{"compound": "tetragonal Cd₃In₄Al", "space_group": "I4/mmm, no. 139", "method": "r2SCAN+rVV10", "formation energy [eV per atom]": 0.09}
{"compound": "hexagonal ReSi (rhenium monosilicide)", "space_group": "P6̄m2, no. 187", "experiment": "ReSi (P213): formation enthalpy = -52.7 kJ/mol (298 K)", "method": "r²SCAN", "formation energy [eV per atom]": -0.20}
{"compound": "InAs7Se12", "space_group": "Pc", "method": "r2SCAN+rVV10", "formation energy [eV per atom]": -0.17}
{"compound": "rhombohedral SnMo₆S₈", "space_group": "R3̄, no. 148", "method": "r²SCAN", "formation energy [eV per atom]": -0.75}
{"compound": "CrB-type tungsten monoboride", "experiment": "WB (tetragonal, I41/amd): formation enthalpy = -66.1 kJ/mol (298 K)", "method": "r²SCAN", "formation energy [eV per atom]": -0.36}
{"compound": "monoclinic VF₄ (vanadium tetrafluoride)", "space_group": "P2₁/c, no. 14", "experiment": "formation enthalpy = -335.4 kcal/mol (298 K)", "method": "r2SCAN+U+rVV10", "formation energy [eV per atom]": -2.98}
{"compound": "Cs3VTe4", "space_group": "Cmc21", "method": "r2SCAN+rVV10", "formation energy [eV per atom]": -0.94}
{"compound": "monoclinic PbBiHfO₄Cl", "space_group": "P2₁/c, no. 14", "method": "r2SCAN+rVV10", "formation energy [eV per atom]": -2.28}